(112̄0)-oriented trigonal Al₂B₂P₃As surface (space group P3m1), 8.8 Å film by HSE → electron affinity χ 4.0 eV
BiAsSe₃, neutral v_Se (next to 3 Bi) in a sheet, 45-atom cell by r²SCAN → electron affinity χ 4.7 eV
(112̄0)-oriented hexagonal LiBa₂CuP₂ surface (space group P6̄m2), 6.4 Å film by HISS → electron affinity χ 2.0 eV
monoclinic PbCdBr₂I₂ (space group C2/m), atomically thin sheet, 2 layers by N12 → electron affinity χ 3.6 eV
Mg2Cd2ZnS5 (space group Imm2), (100) surface, 6.0 Å film by r²SCAN+D3(BJ)-ATM → electron affinity χ 3.6 eV
(001)-oriented monoclinic RbTiSe₂ surface (space group C2/c), 11.0 Å film by HSE03 → electron affinity χ 3.8 eV
(010)-oriented monoclinic Ag₂CdSiS₃Se surface (space group Cm), 7.8 Å film by r²SCAN → electron affinity χ 4.3 eV
(100)-oriented tetragonal Cs₂MgBr₄ surface (space group I4/mmm), 5.4 Å film by LDA → electron affinity χ 2.1 eV
(010)-oriented monoclinic AgZnInTe₃ surface (space group Cm), 8.9 Å film by GGA-PBEsol → electron affinity χ 3.9 eV
(010)-oriented monoclinic Ag₂Te₃S surface (space group Cc), 18.1 Å film by HSE → electron affinity χ 4.1 eV
(110)-oriented monoclinic La₃NPSb surface (space group P2₁/m), 11.5 Å film by vdW-DF3-opt1 → electron affinity χ 3.2 eV
(010)-oriented monoclinic Cs₂CaCd₂S₄ surface (space group C2/m), 8.4 Å film by GGA-PBEsol → electron affinity χ 2.7 eV
(110)-oriented tetragonal Sr₃PbTe₄ surface (space group P4/mmm), 13.1 Å film by HSE → electron affinity χ 2.7 eV
(100)-oriented monoclinic CsTaSBr₄ surface (space group C2), 5.6 Å film by HSE → electron affinity χ 4.2 eV
(112̄0)-oriented rhombohedral AgF₂H surface (space group R3̄m), 3.7 Å film by HSE06@PBE → electron affinity χ 3.5 eV
monoclinic BiSbSe₂Te (space group P2₁/m), atomically thin sheet, 2 layers by LAK → electron affinity χ 4.6 eV
Cs2Tl3Cl5 (space group C2/m), (010) surface, 4.6 Å film by HSEsol → electron affinity χ 1.0 eV
(112̄0)-oriented trigonal CsFeGaF₆ surface (space group P312), 5.4 Å film by GGA-PBEsol → electron affinity χ 2.7 eV
AsP5 (space group Cm), sheet, 1 layer by r²SCAN+D3(BJ) (remark: doubtful) → electron affinity χ 4.1 eV
Mg2CdZn2Te5 (space group I-4m2), (100) surface, 4.4 Å film by GGA-PBEsol → electron affinity χ 3.3 eV
(112̄0)-oriented trigonal CsAgTeCl₆ surface (space group P312), 3.5 Å film by HISS (remark: doubtful: a missing or small moment may come from starting with too little spin, or none) → electron affinity χ 6.1 eV
(100)-oriented orthorhombic Pb₅SSe₂Te₂ surface (space group Immm), 8.8 Å film by GGA-PBEsol → electron affinity χ 3.9 eV
CdSiSb2, (110) film, about 9 Å thick (on the ordered crystal's own axes), with As for the outermost Sb by GGA-PBEsol → electron affinity χ 4.5 eV
(110)-oriented tetragonal AgBO₂ surface (space group I4̄2d), 14.8 Å film by LDA → electron affinity χ 4.8 eV